crystal; space group; method; result
RbTi2(PO4)3; P213; r²SCAN; net magnetic moment 0.00 μB/atom
SrCa(O2)2; C2; r²SCAN; formation energy -2.12 eV/atom
Ag4AsHg4O16V3; No. 3; HSE; theoretical band gap 2.56 eV
Cu2HgIn2S5; No. 8; r²SCAN; bulk modulus 69 GPa